First-principles data

- TiCo3N [Pm-3m]: GGA-PBEsol magnetic moment 0.5 Bohr magnetons per atom